First-principles data

Calculations on the aqueous [TiOCl2(OH)2(H2O)]²⁻/[TiCl2(OH)3(H2O)]²⁻ redox pair with addition of one H⁺ with r2SCAN-D4/SMD//B3LYP-D4 with 12 explicit outer waters (remark: the method's mean absolute error on like measurements is 0.30 V; a species often fell apart among outer waters) yield a standard reduction potential vs. SHE of -0.78 V. Calculations on one Re atom on free-standing graphene with a divacancy whose 4 rim atoms are alternately substituted by N and O (adsorption site, 70-atom periodic sheet) with r2SCAN+rVV10 yield a WF, atom side of 4.15 eV.